beta-Si₃N₄ in P6₃/m, No. 176, Si-site Ir (Ir_Si), q = -2, S = 1/2, approximately C1 symmetry by HSE (remark: the ground state is unsure) → N↑ − N↓ summed over all Ir atoms 0.64 electrons, N↑ − N↓ summed over all N atoms 0.28 electrons, N↑ − N↓ summed over all Si atoms 0.08 electrons